| Formula | Space group | System | Functional | Remark | Result | experimental value |
|---|---|---|---|---|---|---|
| Sc6Ni2Ru | I4/mcm | - | r²SCAN | the magnetic order is undecided | magnetic moment 0.0 μB per atom | - |
| NiPdGe | P4/nmm | - | r²SCAN | - | density 9.75 g/cm³; energy above competing phases -45 meV/atom; cohesive energy 4.65 eV/atom; states at Fermi level 0.15 per eV per atom | density = 9.74 g/cm³ (PbFCl type, X-ray density, X-ray diffraction) |
| PaO2 | Fm-3m | (331) surface | r²SCAN | - | surface energy 1.4 J/m² | - |
| Ba2MnS3 | Pnma | - | r²SCAN | - | density 4.31 g/cm³; energy above competing phases -11 meV/atom; cohesive energy 4.72 eV/atom | - |